Calculated properties

Formula; Space group; Case; Method; Remark; Result; experiment
C4Ir5RuTa2; I4/mmm; -; HSE06; -; volume 11.6 Å³/atom; -
herzenbergite (SSn); -; +1.6% biaxial strain in (001), no Poisson relaxation; r2SCAN; -; conduction-band effective mass 0.29 m₀; unstrained SSn (Pnma): electron mass = 0.45 m_e (density-of-states, approximate)
Ge2RuZr2; P4/mbm; -1% axial strain in the [110] direction; r2SCAN; -; volume 17.4 Å³/atom; -
Bi2Mn6Ni; P-62m; -; PET-OMat-S (machine-learned potential); not the ground state; E_f 0.35 eV per atom; -